First-principles data

* α-cristobalite SiO2(101) with 4.9 single silanols per nm², band of the O-H stretch of OH bonded to Hf and Si (one mode per cell) at the reacting site after the step Hf-O-H* + SiCl4 → Hf-O-SiCl3* + HCl (earlier: HfCl4 binds at O-H and loses Cl as HCl, then H2O replaces the grafted group's Cl with OH, releasing HCl (three times)), 1.6 nm² cell: DFT-PBEsol (remark: not checked against measurements; a dipole slope is far from the other methods'; the product may have lower forms) IR intensity per cell from the dynamic dipole normal to the surface 20 km/mol